Calculated properties

low-density amorphous InGaZnO₄ (5.24 g/cm³), Zn atom (bonded to 4 O; 2.44 Å from the defect) at interstitial H (charge -1; as a hydroxyl; nearest metals Zn at 2.4 Å, Ga at 2.6 Å, In at 2.6 Å, In at 2.7 Å and Ga at 2.9 Å) | LAK on r²SCAN geometries (remark: such values missed their lab check; a learned potential made the glass; metals trap two of the electrons, and in HSE06 such forms are almost never as stable as charge +1) | quadrupole coupling C_Q of ⁶⁷Zn: 12.9 MHz